Calculated properties

* Mo in Im-3m, ordered alloy formed by replacing 1 out of every 16 Mo atoms with P, neutral Mo15P supercell, space group Pm-3m: RPBE mean lattice constant a (of the host's cell) 3.158 Å